Simulation summary

r2SCAN+rVV10 predicts that a surface Al atom (bonded to 4 N, and to Al of the adsorbate; 1.1 Å below the adsorbate-free surface's top heavy atom) beside reacted AlCl3 (split into AlCl2 (on Al and N) and Cl (on Al)) on AlN(10-10) (clean surface) (coverage 1.08 per nm²) (remark: other products may be lower) has a distance from Al to its nearest bonded N neighbour of 1.81 Å, a largest bonded Al–N distance of 1.91 Å and a distance from Al to the bonded Al atom of the adsorbate of 2.44 Å.